Relaxed structures from a DFT study of interstitial O near the interface of amorphous Al2O3 on monolayer MoS2

They can include metastable forms and reference structures, such as a clean host or a free molecule. Learned potentials proposed many of the starting structures, and made any amorphous part.

A periodic cell (Al60H8Mo16O95S32, charge -1, net moment 1 μB), relaxed in r2SCAN+rVV10:
211
Lattice="12.6898 0 0 0 10.9897 0 0 0 19.6064" pbc="T T T"
S 0.387 7.002 1.549
S 0.372 1.545 1.627
S 3.572 1.522 1.564
S 6.741 1.517 1.575
S 9.901 1.517 1.578
S 1.968 4.265 1.596
S 5.151 4.258 1.573
S 8.318 4.261 1.578
S 11.493 4.261 1.583
S 3.576 7 1.556
S 6.739 7.004 1.574
S 9.898 7.012 1.572
S 1.995 9.751 1.562
S 5.162 9.755 1.564
S 8.321 9.756 1.575
S 11.466 9.76 1.569
Mo 1.985 0.604 3.116
Mo 5.152 0.599 3.125
Mo 8.32 0.596 3.136
Mo 11.484 0.596 3.136
Mo 3.564 3.348 3.135
Mo 6.734 3.346 3.138
Mo 9.901 3.348 3.139
Mo 1.982 6.105 3.118
Mo 5.152 6.089 3.129
Mo 8.32 6.092 3.136
Mo 11.491 6.104 3.124
Mo 0.379 8.837 3.097
Mo 3.58 8.828 3.113
Mo 6.74 8.836 3.13
Mo 9.904 8.841 3.136
Mo 0.387 3.367 3.171
S 1.971 9.732 4.625
S 0.396 1.51 4.695
S 3.566 1.507 4.677
S 6.731 1.511 4.696
S 9.906 1.512 4.695
S 1.988 4.292 4.698
S 5.149 4.26 4.697
S 8.315 4.262 4.703
S 11.472 4.287 4.688
S 0.395 7.023 4.673
S 3.568 7.009 4.685
S 6.732 7.006 4.694
S 9.909 7.012 4.687
S 11.503 9.75 4.683
S 5.15 9.754 4.684
S 8.319 9.753 4.699
H 1.812 10.614 6.59
H 3.216 2.387 7.356
O 2.225 2.688 7.365
O 11.841 3.431 7.35
O 2.242 10.921 7.401
O 11.6 6.723 7.633
H 7.708 7.593 7.603
O 10.475 9.278 7.641
O 4.677 2.093 7.739
O 8.482 7.02 7.681
O 12.342 0.631 7.839
H 9.427 3.099 7.821
O 0.715 8.924 7.828
O 9.539 2.088 7.949
O 6.783 4.396 7.944
O 3.884 4.848 8.049
O 0.987 5.388 7.998
O 9.668 4.695 8.055
Al 11.45 5.025 8.11
Al 10.159 7.667 8.122
Al 1.351 1.327 8.191
Al 11.972 9.887 8.214
Al 5.28 3.661 8.341
Al 0.737 7.14 8.255
O 2.679 7.6 8.27
Al 11.363 2.026 8.351
Al 2.19 4.201 8.372
Al 2.506 9.393 8.434
O 4.476 9.98 8.437
Al 8.097 5.371 8.468
O 5.521 7.286 8.473
Al 5.127 0.673 8.665
Al 3.998 6.504 8.688
O 6.809 1.139 9.074
O 0.385 2.669 9.204
Al 8.523 1.503 9.322
Al 5.478 8.762 9.325
O 2.368 1.153 9.635
O 10.155 7.274 9.84
O 11.639 4.904 9.89
O 0.271 7.371 9.989
O 11.993 9.917 9.999
O 9.343 0.108 10.055
O 10.905 1.96 10.103
O 5.231 3.438 10.143
O 2.558 3.831 10.083
O 7.843 5.924 10.202
O 6.845 9.42 10.194
O 2.159 9.699 10.208
O 4.855 0.622 10.481
O 3.684 6.213 10.471
Al 1.62 2.429 10.618
O 8.004 2.633 10.614
Al 11.76 3.38 10.735
Al 11.574 6.496 10.737
Al 11.252 0.306 10.837
Al 6.181 1.978 10.819
Al 3.137 0.177 10.922
O 4.642 8.629 10.895
Al 0.599 8.907 10.883
Al 3.966 4.511 11.035
Al 8.218 10.164 10.981
Al 8.937 7.128 11.199
O 0.219 0.846 11.425
Al 6.878 5.532 11.614
Al 3.43 7.584 11.601
O 9.122 8.852 11.712
Al 5.652 9.977 11.717
O 0.487 3.249 11.833
O 7.074 0.217 11.967
Al 8.853 3.157 12.039
O 10.54 3.659 12.044
O 2.623 1.73 12.119
O 10.28 6.377 12.108
O 1.779 7.992 12.139
O 5.336 4.987 12.205
O 12.59 5.755 12.251
O 12.062 8.471 12.298
O 3.936 10.418 12.412
O 10.608 10.831 12.48
O 5.867 2.324 12.594
O 2.865 4.44 12.601
O 7.698 6.798 12.571
O 7.716 4.331 12.68
Al 0.784 1.562 12.91
Al 10.473 9.082 12.879
Al 1.006 4.476 13.08
Al 10.954 5.056 13.088
Al 0.478 7.234 13.128
O 8.851 1.838 13.178
O 6.236 9.063 13.176
O 4.022 7.165 13.299
Al 7.092 1.295 13.578
Al 3.222 2.762 13.58
Al 6.09 3.876 13.639
Al 10.335 1.06 13.697
O 1.455 0.086 13.827
Al 3.191 10.877 13.872
Al 3.383 5.646 13.999
Al 8.08 5.813 14.009
O 12.016 1.585 14.071
O 1.491 2.91 14.125
O 1.561 5.923 14.147
Al 4.931 8.429 14.141
O 12.182 4.402 14.298
O 9.64 4.93 14.286
O 4.337 3.954 14.45
O 9.486 8.711 14.394
O 3.767 1.361 14.647
O 12.108 7.217 14.661
Al 7.498 9.199 14.729
O 6.881 2.674 14.785
O 6.547 5.325 14.755
O 6.957 10.965 14.779
O 3.692 9.542 14.929
O 11.741 9.837 15.019
Al 0.303 0.014 15.133
O 9.782 0.487 15.212
Al 12.604 2.886 15.369
O 6.037 8.298 15.487
O 8.44 6.677 15.635
Al 0.069 5.701 15.656
Al 10.131 7.177 15.701
O 3.643 5.923 15.809
Al 9.924 4.405 15.988
Al 12.542 8.44 16.013
Al 10.065 9.853 16.005
O 10.813 2.876 16.202
Al 4.436 4.391 16.218
O 1.188 9.676 16.24
O 0.531 1.363 16.272
Al 4.104 1.501 16.397
O 11.011 5.728 16.377
O 8.269 9.678 16.393
Al 7.042 2.821 16.547
O 0.687 4.169 16.473
Al 7.111 5.589 16.529
Al 2.923 9.581 16.512
Al 7.093 0.083 16.616
O 0.972 7.056 16.627
Al 9.869 1.453 16.671
O 8.351 4.209 16.728
O 3.372 3.076 16.807
O 10.873 8.376 16.76
O 5.759 1.379 16.866
O 5.928 4.156 17.009
O 8.178 1.511 17.121
Al 2.649 6.67 17.116
O 3.046 0.261 17.204
Al 5.599 8.134 17.178
O 3.667 8.19 17.329
O 10.573 0.06 17.493
Al 1.982 3.875 17.615
Al 1.388 0.829 17.692
O 6.358 6.706 17.654
O 5.977 9.849 17.674
H 11.347 10.919 18.07
O 2.62 5.345 18.216
H 5.466 10.292 18.36
O 1.551 2.409 18.57
O 0.373 10.874 18.713
H 0.588 10.005 19.054
H 1.065 2.414 19.413

A periodic cell (Al60H8Mo16O95S32, charge -2), relaxed in r2SCAN+rVV10:
211
Lattice="12.6898 0 0 0 10.9897 0 0 0 19.6064" pbc="T T T"
S 0.433 1.643 1.638
S 3.636 1.623 1.577
S 6.804 1.621 1.592
S 9.961 1.622 1.589
S 2.034 4.363 1.6
S 5.215 4.359 1.586
S 8.381 4.362 1.591
S 11.558 4.362 1.579
S 0.454 7.108 1.554
S 3.637 7.102 1.568
S 6.798 7.109 1.586
S 9.954 7.12 1.577
S 2.058 9.854 1.574
S 5.224 9.859 1.579
S 8.381 9.865 1.592
S 11.524 9.862 1.584
Mo 2.047 0.707 3.128
Mo 5.215 0.702 3.14
Mo 11.544 0.701 3.145
Mo 3.626 3.45 3.147
Mo 9.974 3.455 3.148
Mo 2.043 6.203 3.127
Mo 5.211 6.19 3.14
Mo 8.382 6.194 3.144
Mo 11.554 6.205 3.116
Mo 0.441 8.94 3.108
Mo 3.642 8.929 3.127
Mo 6.802 8.942 3.144
Mo 9.964 8.945 3.149
Mo 8.384 0.704 3.155
Mo 6.797 3.447 3.154
Mo 0.45 3.474 3.171
S 2.033 9.836 4.64
S 0.454 1.619 4.704
S 3.626 1.61 4.692
S 6.795 1.616 4.716
S 9.974 1.624 4.71
S 2.047 4.39 4.711
S 5.208 4.362 4.71
S 8.386 4.364 4.713
S 11.55 4.403 4.694
S 0.449 7.119 4.678
S 3.625 7.107 4.697
S 6.793 7.106 4.702
S 9.974 7.11 4.693
S 5.21 9.857 4.698
S 8.383 9.859 4.716
S 11.565 9.854 4.692
H 1.885 10.677 6.614
H 3.163 2.37 7.337
O 11.371 3.458 7.34
O 2.194 2.675 7.357
H 7.867 8.132 7.358
O 2.187 10.912 7.502
O 10.563 9.261 7.598
O 11.395 6.588 7.655
O 8.352 7.382 7.715
O 12.317 0.678 7.795
O 9.299 1.65 7.761
O 4.682 2.047 7.76
H 8.751 4.173 7.826
O 0.729 8.788 7.831
O 6.595 4.548 7.903
O 1.184 5.524 7.946
Al 10.981 1.928 8.025
O 3.848 4.786 8.06
Al 10.947 4.916 8.118
O 9.125 5.013 8.143
Al 0.435 7.031 8.224
O 3.086 7.74 8.239
Al 10.095 7.73 8.177
Al 12.041 9.908 8.175
Al 1.27 1.394 8.261
Al 5.215 3.624 8.358
Al 2.096 4.164 8.441
Al 2.506 9.345 8.426
O 4.627 9.953 8.366
Al 7.386 5.965 8.504
O 5.756 7.087 8.567
Al 5.141 0.632 8.682
Al 4.067 6.417 8.678
O 6.779 1.088 9.153
Al 8.517 1.409 9.263
O 0.565 2.841 9.274
Al 5.508 8.694 9.286
O 2.354 1.133 9.669
O 11.453 4.86 9.829
O 10.926 1.92 9.866
O 10.067 7.294 9.875
O 0.144 7.32 9.967
O 12.006 9.914 9.957
O 9.346 0.068 10.137
O 2.664 3.841 10.129
O 5.279 3.422 10.171
O 6.86 9.367 10.201
O 2.132 9.653 10.195
O 7.636 6.157 10.288
O 4.831 0.544 10.513
Al 11.857 3.275 10.533
O 3.762 6.191 10.475
Al 1.71 2.468 10.643
O 8.032 2.58 10.578
Al 11.471 6.419 10.723
Al 11.2 0.316 10.759
Al 6.225 1.942 10.814
O 4.636 8.612 10.839
Al 0.55 8.856 10.845
Al 3.1 0.125 10.918
Al 8.2 10.136 11.024
Al 4.028 4.499 11.064
Al 8.886 7.155 11.272
O 0.13 0.863 11.416
Al 3.413 7.581 11.552
Al 6.839 5.6 11.727
Al 5.614 9.982 11.66
O 0.507 3.241 11.824
O 9.106 8.85 11.803
O 7.051 0.207 11.964
Al 8.869 3.128 11.984
O 10.592 3.518 11.976
O 2.622 1.696 12.145
O 10.207 6.253 12.084
O 1.737 7.919 12.071
O 12.548 5.713 12.221
O 5.324 4.983 12.288
O 12.03 8.444 12.289
O 3.872 10.33 12.409
O 10.613 10.84 12.472
O 5.877 2.306 12.594
O 7.729 4.321 12.643
O 2.872 4.42 12.621
O 7.705 6.809 12.709
Al 0.747 1.559 12.877
Al 10.496 9.121 12.922
Al 10.945 4.926 13.031
Al 1 4.452 13.063
Al 0.439 7.193 13.088
O 6.206 9.069 13.135
O 8.831 1.835 13.169
O 3.989 7.173 13.273
Al 7.094 1.272 13.566
Al 3.21 2.741 13.595
Al 10.327 1.075 13.669
Al 6.099 3.832 13.65
O 1.423 0.07 13.807
Al 3.154 10.864 13.856
Al 3.383 5.635 13.973
Al 8.124 5.731 14.045
O 12.011 1.567 14.087
O 1.484 2.889 14.131
O 1.543 5.912 14.123
Al 4.902 8.444 14.099
O 12.185 4.371 14.283
O 9.654 4.804 14.274
O 9.494 8.68 14.418
O 4.348 3.908 14.46
O 3.756 1.329 14.649
O 12.09 7.195 14.648
Al 7.483 9.17 14.687
O 6.887 2.635 14.795
O 6.578 5.263 14.78
O 6.955 10.936 14.764
O 3.671 9.536 14.925
O 11.736 9.806 14.974
Al 0.268 0.022 15.107
O 9.785 0.466 15.188
Al 12.614 2.869 15.363
O 6.025 8.264 15.439
Al 0.076 5.679 15.622
O 8.498 6.589 15.659
Al 10.167 7.154 15.689
O 3.648 5.897 15.785
Al 9.934 4.375 15.998
Al 12.549 8.426 15.987
Al 10.052 9.822 15.982
O 10.825 2.849 16.22
Al 4.45 4.366 16.209
O 1.169 9.675 16.245
O 0.53 1.346 16.27
Al 4.103 1.475 16.394
O 11.032 5.697 16.365
O 8.258 9.642 16.374
O 0.699 4.157 16.46
Al 7.131 5.541 16.544
Al 2.906 9.566 16.504
Al 7.091 0.047 16.597
Al 7.045 2.783 16.555
O 0.982 7.043 16.593
Al 9.87 1.425 16.652
O 3.382 3.054 16.808
O 8.364 4.159 16.754
O 10.891 8.362 16.753
O 5.758 1.344 16.865
O 5.932 4.12 17.025
O 8.179 1.466 17.115
Al 2.652 6.65 17.087
Al 5.595 8.103 17.133
O 3.044 0.238 17.209
O 3.664 8.169 17.304
O 10.576 0.028 17.468
Al 1.99 3.858 17.602
O 6.361 6.685 17.627
O 5.97 9.811 17.647
Al 1.385 0.811 17.685
H 11.343 10.893 18.054
O 2.628 5.333 18.195
H 5.448 10.255 18.324
O 1.555 2.396 18.559
O 0.375 10.879 18.734
H 0.562 9.986 19.024
H 1.08 2.396 19.41

A periodic cell (Al60H8Mo16O95S32, charge -2), relaxed in r2SCAN+rVV10:
211
Lattice="12.6898 0 0 0 10.9897 0 0 0 19.6064" pbc="T T T"
S 0.535 7.169 1.535
S 0.504 1.693 1.639
S 3.706 1.68 1.571
S 6.873 1.68 1.579
S 10.036 1.679 1.575
S 2.109 4.412 1.591
S 5.286 4.418 1.578
S 8.452 4.422 1.573
S 11.637 4.42 1.56
S 3.716 7.158 1.558
S 6.871 7.169 1.578
S 10.029 7.181 1.559
S 2.134 9.914 1.562
S 5.298 9.918 1.572
S 8.452 9.924 1.578
S 11.595 9.92 1.577
Mo 2.12 0.76 3.124
Mo 5.287 0.761 3.132
Mo 8.455 0.764 3.139
Mo 11.615 0.757 3.139
Mo 3.701 3.505 3.141
Mo 6.87 3.507 3.141
Mo 10.048 3.518 3.126
Mo 5.289 6.247 3.135
Mo 2.119 6.258 3.111
Mo 8.459 6.253 3.127
Mo 11.632 6.265 3.095
Mo 0.518 8.998 3.095
Mo 3.715 8.987 3.117
Mo 6.877 9.002 3.137
Mo 10.036 9.005 3.136
Mo 0.522 3.528 3.162
S 2.108 9.888 4.63
S 0.522 1.674 4.7
S 3.697 1.665 4.686
S 6.868 1.676 4.704
S 10.044 1.693 4.688
S 2.119 4.446 4.7
S 5.285 4.418 4.703
S 8.462 4.422 4.695
S 11.62 4.468 4.672
S 0.527 7.176 4.66
S 3.699 7.164 4.685
S 6.876 7.166 4.696
S 10.055 7.171 4.673
S 5.284 9.916 4.689
S 8.458 9.922 4.703
S 11.636 9.909 4.685
H 1.633 10.632 6.667
H 8.21 6.46 7.019
O 11.558 3.425 7.226
H 3.131 2.29 7.33
O 2.165 2.634 7.348
O 2.112 10.947 7.443
H 9.545 0.016 7.647
O 8.911 6.205 7.633
O 11.755 6.534 7.609
O 10.468 9.075 7.606
O 9.4 0.977 7.676
O 12.194 0.682 7.822
O 4.601 2.061 7.765
O 6.692 4.353 7.825
O 0.664 8.92 7.825
Al 10.795 2.099 8.05
O 3.85 4.799 8.078
Al 12.092 4.821 8.068
O 1.128 5.338 8.059
Al 10.279 7.406 8.066
Al 1.156 1.376 8.245
Al 11.907 9.898 8.184
Al 5.237 3.62 8.343
Al 0.785 7.151 8.264
O 2.635 7.598 8.275
Al 2.456 9.421 8.442
O 4.397 9.967 8.448
Al 2.222 4.041 8.479
O 5.439 7.254 8.492
O 9.152 3.231 8.555
Al 8.184 4.71 8.591
Al 5.077 0.657 8.689
Al 3.936 6.461 8.707
O 6.74 1.155 9.091
Al 8.473 1.636 9.233
O 0.554 2.864 9.27
Al 5.418 8.734 9.318
O 2.268 1.094 9.659
O 11.59 4.839 9.793
O 10.154 7.183 9.793
O 10.938 1.906 9.868
O 0.25 7.326 9.98
O 11.91 9.882 9.97
O 9.266 0.195 10.16
O 5.302 3.477 10.16
O 2.701 3.749 10.16
O 7.938 5.629 10.178
O 6.768 9.428 10.187
O 2.1 9.65 10.229
O 4.783 0.619 10.492
O 3.629 6.186 10.498
Al 11.809 3.259 10.574
Al 1.665 2.427 10.653
O 7.881 2.531 10.741
Al 11.558 6.401 10.688
Al 11.137 0.309 10.752
Al 6.137 1.933 10.844
Al 3.083 0.131 10.924
O 4.59 8.598 10.9
Al 0.514 8.887 10.872
Al 8.157 10.158 10.97
Al 4.015 4.508 11.081
Al 8.924 7.009 11.126
O 0.077 0.819 11.441
Al 6.897 5.358 11.564
Al 3.368 7.567 11.612
O 9.056 8.768 11.617
Al 5.613 9.916 11.732
O 0.476 3.206 11.834
O 7.001 0.158 12.012
O 10.545 3.536 11.956
O 2.579 1.66 12.145
Al 8.846 3.065 12.057
O 10.265 6.274 12.055
O 5.341 4.963 12.245
O 12.577 5.696 12.22
O 1.717 7.966 12.154
O 11.99 8.415 12.273
O 3.902 10.366 12.423
O 7.681 6.688 12.477
O 10.544 10.769 12.46
O 5.765 2.276 12.633
O 2.854 4.404 12.63
O 7.7 4.236 12.726
Al 10.384 9.028 12.788
Al 0.725 1.513 12.89
Al 10.939 4.935 13.014
Al 0.987 4.421 13.072
Al 0.41 7.192 13.104
O 8.821 1.78 13.232
O 6.212 8.983 13.182
O 3.964 7.13 13.311
Al 7.041 1.246 13.586
Al 3.205 2.711 13.589
Al 10.309 0.977 13.694
Al 6.057 3.828 13.66
O 1.417 0.032 13.827
Al 3.152 10.836 13.876
Al 3.339 5.607 14.014
Al 8.064 5.742 13.956
O 11.988 1.518 14.093
O 1.467 2.858 14.13
Al 4.894 8.379 14.148
O 9.636 4.858 14.24
O 1.511 5.875 14.159
O 12.156 4.341 14.271
O 9.456 8.683 14.348
O 4.312 3.913 14.471
O 3.734 1.312 14.667
O 12.062 7.182 14.652
Al 7.468 9.15 14.723
O 6.836 2.62 14.803
O 6.533 5.289 14.752
O 6.913 10.913 14.792
O 3.659 9.5 14.938
O 11.729 9.801 15.062
Al 0.271 10.984 15.136
O 9.766 0.428 15.226
Al 12.592 2.841 15.358
O 6.004 8.252 15.493
Al 0.056 5.657 15.621
O 8.447 6.627 15.573
Al 10.147 7.121 15.632
O 3.62 5.886 15.819
Al 9.916 4.352 15.949
Al 12.52 8.408 16.016
Al 10.043 9.795 15.998
O 10.8 2.828 16.201
Al 4.432 4.359 16.224
O 0.523 1.332 16.279
O 11.001 5.671 16.345
O 1.167 9.65 16.293
Al 4.094 1.466 16.408
O 8.247 9.623 16.387
O 0.673 4.134 16.456
Al 7.117 5.556 16.503
Al 2.906 9.547 16.526
Al 7.076 0.037 16.617
Al 7.029 2.782 16.555
O 0.949 7.023 16.611
Al 9.856 1.406 16.67
O 8.346 4.168 16.705
O 10.838 8.311 16.745
O 3.369 3.046 16.821
O 5.745 1.337 16.891
O 5.924 4.126 17.016
O 8.164 1.467 17.123
Al 2.62 6.639 17.115
O 3.042 0.225 17.22
Al 5.588 8.089 17.184
O 3.651 8.15 17.341
O 10.548 0.017 17.515
Al 1.964 3.843 17.601
O 6.377 6.671 17.644
Al 1.382 0.793 17.691
O 5.967 9.802 17.687
H 11.326 10.905 18.089
O 2.582 5.318 18.218
H 5.45 10.252 18.364
O 1.544 2.382 18.558
O 0.394 10.874 18.774
H 0.525 9.939 18.935
H 1.079 2.379 19.415

A periodic cell (Al60H8Mo16O95S32, charge -2), relaxed in r2SCAN+rVV10:
211
Lattice="12.6898 0 0 0 10.9897 0 0 0 19.6064" pbc="T T T"
S 10.028 1.637 1.545
S 8.438 4.384 1.544
S 11.629 4.381 1.534
S 0.525 7.128 1.515
S 3.703 7.117 1.539
S 10.018 7.139 1.535
S 2.124 9.871 1.543
S 8.44 9.878 1.548
S 3.693 1.638 1.55
S 6.857 1.639 1.552
S 0.496 1.652 1.618
S 2.099 4.373 1.573
S 5.272 4.378 1.555
S 6.858 7.127 1.555
S 5.282 9.876 1.551
S 11.587 9.876 1.551
Mo 2.109 0.718 3.104
Mo 5.274 0.719 3.11
Mo 8.442 0.719 3.104
Mo 11.607 0.712 3.112
Mo 0.51 3.487 3.14
Mo 3.689 3.463 3.12
Mo 6.859 3.468 3.115
Mo 10.035 3.481 3.095
Mo 2.107 6.217 3.094
Mo 5.277 6.205 3.115
Mo 8.447 6.212 3.103
Mo 11.62 6.225 3.072
Mo 3.702 8.945 3.099
Mo 0.506 8.956 3.074
Mo 6.866 8.96 3.112
Mo 10.024 8.963 3.11
S 10.033 1.652 4.644
S 11.605 4.426 4.647
S 0.513 7.135 4.641
S 10.042 7.13 4.65
S 2.094 9.847 4.613
S 0.511 1.632 4.677
S 3.687 1.623 4.667
S 6.859 1.635 4.674
S 2.107 4.404 4.681
S 5.275 4.377 4.682
S 8.452 4.382 4.67
S 3.688 7.122 4.667
S 6.866 7.125 4.672
S 5.275 9.873 4.668
S 8.448 9.88 4.676
S 11.622 9.867 4.662
H 1.65 10.583 6.673
H 9.007 1.648 6.968
H 8.115 6.631 7.044
O 11.538 3.397 7.224
H 3.187 2.289 7.333
O 2.206 2.613 7.341
O 2.162 10.905 7.425
O 8.813 6.314 7.632
O 11.726 6.498 7.607
O 10.509 9.015 7.567
O 9.45 1.181 7.685
O 12.279 0.626 7.809
O 4.626 2.052 7.764
O 6.593 4.471 7.794
O 0.677 8.9 7.828
Al 11.045 1.967 8.045
O 1.105 5.316 8.045
O 3.819 4.792 8.084
Al 12.063 4.8 8.069
Al 10.259 7.389 8.064
Al 1.251 1.333 8.235
Al 11.898 9.846 8.18
Al 5.217 3.629 8.347
Al 0.774 7.128 8.261
O 2.636 7.575 8.277
Al 2.475 9.391 8.448
Al 2.202 4.027 8.478
O 5.436 7.264 8.482
O 4.429 9.975 8.463
Al 8.046 4.874 8.62
Al 5.138 0.662 8.702
O 9.007 3.455 8.735
Al 3.945 6.451 8.707
O 6.787 1.22 9.106
O 0.561 2.815 9.238
Al 8.535 1.788 9.295
Al 5.438 8.734 9.325
O 2.311 1.083 9.663
O 10.939 1.919 9.84
O 11.622 4.828 9.805
O 10.141 7.164 9.795
O 0.238 7.321 9.977
O 11.912 9.887 9.969
O 9.291 0.247 10.157
O 5.284 3.477 10.165
O 2.677 3.748 10.166
O 7.811 5.797 10.207
O 6.781 9.45 10.19
O 2.111 9.642 10.23
O 4.82 0.615 10.505
O 3.637 6.188 10.502
Al 1.655 2.405 10.649
Al 11.797 3.26 10.592
Al 11.545 6.392 10.684
Al 11.129 0.311 10.754
O 7.874 2.519 10.846
Al 3.116 0.12 10.925
Al 6.145 1.956 10.861
O 4.612 8.595 10.91
Al 0.517 8.878 10.868
Al 8.173 10.204 10.949
Al 4.005 4.506 11.082
Al 8.912 7.051 11.144
O 0.075 0.85 11.422
Al 6.87 5.457 11.636
Al 3.376 7.571 11.613
O 9.07 8.806 11.609
Al 5.635 9.925 11.738
O 0.479 3.215 11.827
O 7.022 0.162 12.035
O 10.548 3.535 11.975
O 2.581 1.654 12.145
Al 8.84 3.105 12.12
O 10.251 6.271 12.052
O 1.718 7.96 12.149
O 12.569 5.702 12.229
O 5.323 4.978 12.267
O 11.993 8.426 12.28
O 3.913 10.365 12.428
O 10.552 10.789 12.47
O 2.855 4.404 12.634
O 7.7 6.745 12.557
O 5.751 2.287 12.652
O 7.689 4.288 12.751
Al 10.388 9.047 12.798
Al 0.729 1.516 12.89
Al 10.944 4.948 13.024
Al 0.99 4.424 13.071
Al 0.409 7.197 13.106
O 6.213 8.995 13.194
O 8.827 1.815 13.29
O 3.964 7.139 13.318
Al 7.042 1.257 13.598
Al 3.213 2.713 13.587
Al 10.312 0.991 13.709
Al 6.052 3.84 13.676
O 1.415 0.029 13.821
Al 3.153 10.84 13.875
Al 3.344 5.61 14.017
Al 8.07 5.757 14.002
O 11.995 1.521 14.096
O 1.47 2.857 14.126
O 1.514 5.878 14.16
Al 4.896 8.386 14.156
O 12.162 4.343 14.277
O 9.643 4.864 14.256
O 9.457 8.69 14.354
O 4.31 3.919 14.481
O 3.733 1.314 14.672
O 12.062 7.18 14.659
Al 7.468 9.16 14.722
O 6.828 2.633 14.818
O 6.529 5.3 14.786
O 6.916 10.923 14.804
O 3.66 9.506 14.942
O 11.736 9.797 15.062
Al 0.272 10.986 15.133
O 9.78 0.424 15.238
Al 12.6 2.844 15.36
O 6.008 8.255 15.5
Al 0.066 5.658 15.624
O 8.462 6.624 15.616
Al 10.161 7.115 15.653
O 3.625 5.892 15.825
Al 9.923 4.352 15.966
Al 12.528 8.41 16.019
Al 10.045 9.792 16.002
O 10.808 2.826 16.21
Al 4.442 4.366 16.231
O 0.529 1.333 16.278
O 1.171 9.656 16.299
Al 4.1 1.471 16.411
O 11.016 5.667 16.361
O 8.249 9.625 16.393
O 0.685 4.135 16.456
Al 7.121 5.557 16.535
Al 2.911 9.552 16.53
Al 7.081 0.039 16.627
Al 7.031 2.784 16.57
O 0.956 7.028 16.612
Al 9.862 1.405 16.68
O 8.352 4.167 16.723
O 3.38 3.051 16.829
O 10.848 8.314 16.755
O 5.749 1.34 16.902
O 5.928 4.128 17.04
O 8.169 1.468 17.131
Al 2.627 6.643 17.121
O 3.049 0.228 17.224
Al 5.593 8.095 17.192
O 3.655 8.156 17.347
O 10.552 0.016 17.529
Al 1.973 3.846 17.604
Al 1.387 0.792 17.689
O 6.377 6.678 17.666
O 5.972 9.807 17.696
H 11.331 10.906 18.1
O 2.584 5.322 18.224
H 5.444 10.261 18.361
O 1.546 2.382 18.555
O 0.406 10.869 18.777
H 0.522 9.926 18.896
H 1.073 2.38 19.408
